Within RPBE//r2SCAN+rVV10, the reaction F(g) → F(surface) on initially unpassivated aluminum (100) surface with fluorine adsorbed to an areal density of 0.8 atoms/nm² (1.27 nm² surface cell) (remark: r2SCAN+rVV10 missed its lab check) is found to have a mean reaction energy (from zero up to this coverage) of -4.83 eV.
Within r2SCAN+rVV10, the reaction H(surface) + HCl(g) → Cl(surface) + H2(g) on Si(110):H (one H per top Si atom) after 9.6 nm⁻² of the H is displaced by Cl (1.25 nm² surface cell) (remark: this method missed its lab check on metals) is found to have a mean reaction energy (from zero up to this coverage) of -0.62 eV and a mean reaction energy (from 7.2 per nm² up to this coverage) of -0.35 eV.
Within r2SCAN+rVV10, the reaction HCl(g) → HCl(surface, split or whole) on amorphous HfO2 with 6.7 OH per nm², after adsorbing 0.8 HCl per nm² (1.20 nm² cell) (remark: not checked against measurements; a rebuilt layer, which a real surface needn't reach; one patch of a glass that a learned potential made) is found to have a mean reaction energy (from zero up to this coverage) of -1.89 eV.
The reaction 1/2 Br2(g) → Br(surface) on initially unpassivated copper (110) surface with bromine adsorbed to an areal density of 16.7 atoms/nm² (0.72 nm² surface cell) was studied in RPBE//r2SCAN+rVV10 (remark: r2SCAN+rVV10 missed its lab check; a rebuilt layer, which a real surface needn't reach), where its mean reaction energy (from zero up to this coverage) equals -0.86 eV and its mean reaction energy (from 11.2 per nm² up to this coverage) equals -0.52 eV.